First-principles data

G₀W₀@r²SCAN, with spin-orbit coupling where it matters, at 300 K run on wurtzite MgTe (P6₃mc) finished: m*_DOS (holes, G0W0) = 0.95 m0
G₀W₀@r²SCAN, with spin-orbit coupling where it matters, at 300 K run on Ti3SnO8 (P2) finished: m*_DOS (holes, G0W0) = 3.95 m0
G₀W₀@r²SCAN, with spin-orbit coupling where it matters, at 300 K run on InGaSeS₂ (Cmc2₁), start: r²SCAN, carriers: holes finished: m*_DOS (holes, G0W0) = 2.74 m0
G₀W₀@r²SCAN, with spin-orbit coupling where it matters, at 300 K run on Bi₂TiO₅ (bismuth titanium oxide) (Cmc2₁) finished: m*_DOS (holes, G0W0) = 1.62 m0
G₀W₀@r²SCAN, with spin-orbit coupling where it matters, at 300 K run on Ag₂O₃ (silver oxide) (Fdd2), start: r²SCAN, carriers: holes finished: m*_DOS (holes, G0W0) = 6.92 m0